Computed values

Compound, Case, Theory, Remark, Result
non-crystalline In–Ga–Zn oxide with [In]:[Ga]:[Zn] = 2:1:1, "In atom (with a share of the trapped electrons; neighbours O at 2.17, 2.21, 2.25 and 2.26 Å; nearest metal Ga at 2.75 Å; 1.69 Å from the defect) at an O vacancy (charge 0; the missing O was bonded to 1 In, 1 Ga and 1 Zn; nearest metals Ga at 1.5 Å, In at 1.7 Å, Zn at 2.0 Å, Ga at 3.1 Å and Zn at 3.5 Å)", LAK on r2SCAN geometries, "such values missed their lab check, which had only other elements; a learned potential made the glass", ¹¹⁵In C_Q 243 MHz; asymmetry parameter of the nuclear quadrupole interaction 0.68
amorphous-phase InGaZnO4, "In atom (bonded to 5 O; 3.30 Å from the defect) at interstitial H (charge +1; as a hydroxyl; nearest metals Ga at 2.5 Å, In at 2.6 Å, In at 2.8 Å, Zn at 2.8 Å and Ga at 2.8 Å)", LAK on r2SCAN geometries, "such values missed their lab check, which had only other elements; a learned potential made the glass", ¹¹⁵In C_Q 225 MHz
amorphous-phase In2O3, "In atom (bonded to 5 O at 2.03 to 2.29 Å), defect-free, melt-quenched sample 2", LAK on r2SCAN geometries, "such values missed their lab check, which had only other elements; a learned potential made the glass", ¹¹⁵In C_Q 265 MHz